Simulation summary

- BaO4PtRb2 in #119: HSE06 hybrid DFT ΔE_f -1.3 eV atom⁻¹
- Ba3O9SrTa2 in #176: DD-PBE0+SOC calculated band gap 6.6 eV
- KRb3Li2Bi2 in Pm: MACE-MPA-0 (machine-learned potential) polycrystalline transverse sound velocity 1.414 km s⁻¹, Debye temperature from elastic wave velocities 135.7 K
- TiNbN2 in Pmm2: PET-MAD-S 1.6 (machine-learned potential) (remark: without LO-TO splitting) maximum zone-center phonon frequency (no LO-TO splitting) 622 1/cm
- La2MgO6Si in #148: DFT (PBEsol) electron effective mass 1.01 m_0
- GdMoN3 in #63: DFT (PBEsol) Debye temperature from elastic wave velocities 430.0 K
- Ag2AlBS4 in #82, +0.75% (001) biaxial strain: MACE-MPA-0 (machine-learned potential) mean atomic volume 19 A^3/atom
- Ti in P6/mmm, -0.75% uniaxial strain along [0001]: DFT-LDA (remark: without LO-TO splitting) maximum zone-center phonon frequency (no LO-TO splitting) 222 1/cm
- Ge2O8ScTa in #119: DFT (PBEsol) C13 143.2 GPa, C33 464.7 GPa, C44 87.90 GPa, isotropic Poisson ratio (VRH) 0.317, longitudinal sound velocity v_l (polycrystalline) 7.309 km s⁻¹, polycrystalline transverse sound velocity 3.783 km s⁻¹
- B2GaP3 in #156, +0.8% (0001) biaxial strain: DFT-LDA mean atomic volume 14 A^3/atom
- ordered Ba0.5Ca0.5HN in #109: DFT (PBEsol) ΔE_f -0.7 eV atom⁻¹
- MgIr2Al3 in P4/mmm: DFT (PBEsol) (remark: without LO-TO splitting) maximum zone-center phonon frequency (no LO-TO splitting) 405 1/cm